Calculated properties

α-cristobalite SiO2(101) with 4.9 single silanols per nm², band of the C-H stretch of CH2 bonded to two C (mixed with the symmetric C-H stretch of CH2 bonded to two C; one mode per cell) at the reacting site after the step O-H* + Ir(MeCp)(chd) → O-Ir(chd)* + MeCpH (chd = 1,3-cyclohexadiene), 1.6 nm² cell
functional: PBEsol
remark: not checked against measurements; the product may have lower forms
IR intensity per cell with the field normal to the surface: 2.1 km/mol